Calculated properties

[DFT-LDA] Mn₂AuN (R3̄m): electronic density of states near the Fermi level (within about 0.2 eV) = 0.548 states/eV per atom, average Fermi velocity = 2.860 10⁵ m/s, spin polarisation near the Fermi level = -50.55 %, max. atomic spin moment ms = 2.137 μB
[GGA-PBEsol] RuRh₃, thin (100)-oriented layer, roughly 8 Å in thickness, outermost Ru sites occupied by Os: average nearest-neighbour interatomic distance = 2.574 angstrom, thickness between the outermost atoms = 5.659 angstrom, shortest interatomic distance between a substituted site and the remainder of the film = 2.558 angstrom
[GGA-PBEsol] Sc₃As₂ (Pnma): electronic density of states near the Fermi level (within about 0.4 eV) = 0.817 states/eV per atom
[MACE-MPA-0 (machine-learned potential)] Y10FeNiTe8 (P4/m): atomic volume = 28.4 Å3/atom
[r2SCAN+D3(BJ)] NbWS3Se (P21/m), sheet, 1 layer (remark: doubtful): E_vac − EF = 6.01 eV
[HSE] CdZn₃S₂Te₂ (P3m1), (112̄0)-oriented surface, 4.1 Å thick layer: average nearest-neighbour interatomic distance = 2.406 angstrom, distance between the top and bottom atomic planes of the slab = 2.779 angstrom, smallest interatomic separation = 2.260 angstrom
[N12] AlB₂N₃ (P6₃/mcm), freestanding sheet, layer count 3: ionization energy = 5.08 eV
[r2SCAN+rVV10] Y₄In₂O₉ (Cm) (remark: doubtful: it includes the strain energy of another functional's geometry): formation energy from the elements = -3.22 eV/atom
[r2SCAN+D3(BJ)-ATM] InGa₅AlAs₇ (R3m), neutral As monovacancy (site 4 of 7), 42-atom host supercell (remark: doubtful): total spin moment per cell = 0.111 μB, max. atomic spin moment ms = 0.019 μB
[r²SCAN] Cs₂TiBr₅I (I4mm), (100)-oriented surface, 11.5 Å thick layer: ionization energy = 6.33 eV
[r²SCAN] Gd4PdGa12 (Im-3m): electronic density of states near the Fermi level (within about 0.4 eV) = 0.242 states/eV per atom, max. atomic spin moment ms = 6.801 μB
[r2SCAN+rVV10] MoN (Pm3̄m): electronic density of states near the Fermi level (within about 0.4 eV) = 0.348 states/eV per atom
[DFT-LDA] GaAlP2 (R-3m), (11-20) surface, 9.6 Å film: E_vac − E_CBM = 4.51 eV
[BEEF-vdW] GeSiCSn (Pmm2), (010)-oriented surface, 5.6 Å thick layer (remark: doubtful: it includes the strain energy of another functional's geometry): E_surf = 1.04 J m-2
[HSE] Lu₂AuCu (Pmc2₁): theoretical VBM–CBM gap = 0.00 eV
[PET-OMat-S (machine-learned potential)] CdGa₂SiAs₄ (I4̄2m): Hill-averaged shear modulus GH = 32.97 GPa, VRH-averaged elastic modulus E = 83.22 GPa, C11 = 89.88 GPa, C12 = 42.72 GPa, C13 = 43.53 GPa, C33 = 85.14 GPa
[HSE12] HfZrAg (P4/nmm), (100)-oriented surface, 4.6 Å thick layer: electronic density of states near the Fermi level (within about 0.2 eV) = 0.768 states/eV per atom
[DFT-LDA] Ag₂ZnIn (I4/mmm), (100)-oriented surface, 8.3 Å thick layer: electronic density of states near the Fermi level (within about 0.2 eV) = 0.368 states/eV per atom
[rMS-RPBEl] Y3Pt2Au3 (P31m), Lu substituting for Y, 1 in 9: electronic density of states near the Fermi level (within about 0.4 eV) = 0.534 states/eV per atom
[r²SCAN] Ta₂Mo₂C₃ (C2/m), (010)-oriented surface, 4.6 Å thick layer: average nearest-neighbour interatomic distance = 2.060 angstrom, distance between the top and bottom atomic planes of the slab = 3.266 angstrom, smallest interatomic separation = 2.016 angstrom
[HSE] modified spinel Zn₂SiO₄, Se-on-O substitution (site 1 of 4), 1 of 16 replaced: theoretical largest Eg near the Fermi energy = 2.665 eV, theoretical electronic gap between occupied and empty levels = 2.665 eV; vs experiment: undoped Zn2SiO4 (willemite, R-3): band gap = 5.4 eV
[r²SCAN] HfPtNiZn (I4̄m2), Zr-on-Hf substitution, 1 of 8 replaced: electronic density of states near the Fermi level (within about 0.4 eV) = 0.451 states/eV per atom
[HSE] Y3BiO6 (R-3): lattice constant a = 9.663 angstrom, c-axis lattice parameter = 11.46 angstrom
[HISS+SOC] Pd₂AuCuSn₄, thin (101̄0)-oriented layer, ≈11-Å-thick layer: E_vac − EF = 4.42 eV
[HSE] Ag₅Cu₄ (P3̄m1), neutral Ag monovacancy (site 3 of 3), supercell size: 36 atoms, chemical potential limit: Cu-rich (remark: doubtful: it includes the strain energy of another functional's geometry): defect formation enthalpy ΔHf = 0.69 eV
[r2SCAN+rVV10] Ti₄In₂C (I4₁/amd), (001)-oriented surface, 19.1 Å thick layer: theoretical VBM–CBM gap = 0.00 eV
[r²SCAN] ordered Ba₀.₇₅Ca₀.₂₅Se (P4/mmm), neutral Ba monovacancy (site 1 of 2), 32-atom host supercell (remark: doubtful: the moment doesn't fit the electron count, so bands are partly filled on this k-mesh): total spin moment per cell = 1.486 μB, max. atomic spin moment ms = 0.135 μB
[HSE] HfTiNb₂Co₂Si₄ (Cm): formation energy from the elements = -0.71 eV/atom
[DD-r2SCANH] Hf₃ZrS₄Se₄ (P2/m), neutral Hf monovacancy (site 2 of 3), 24-atom host supercell: theoretical largest Eg near the Fermi energy = 1.638 eV, theoretical electronic gap between occupied and empty levels = 1.638 eV
[DFT-LDA] TiVRhGa (F4̄3m), (110)-oriented surface, 10.8 Å thick layer: total magnetic moment per atom = 0.62 μB/atom
[GGA-PBEsol] NiGe (P6/mmm), (101̄0)-oriented surface, 10.0 Å thick layer: electronic density of states near the Fermi level (within about 0.2 eV) = 0.682 states/eV per atom
[GGA-PBEsol] La₃Y₂Au₃ (Immm), (010)-oriented surface, 8.0 Å thick layer: electronic density of states near the Fermi level (within about 0.2 eV) = 1.262 states/eV per atom